{"formula": "AgInCr4Se8", "sg": "F-43m, No. 216", "case": "biaxially strained by -2.25% in the (111) plane, cell otherwise fixed", "xc": "DFT (PBEsol)", "magnetic moment per atom [Bohr magnetons per atom]": 0.85}
{"formula": "In4Se3S", "sg": "P3m1, No. 156", "xc": "PBEsol+D3", "hole eff. mass (directional harmonic avg.) [m0]": 0.139}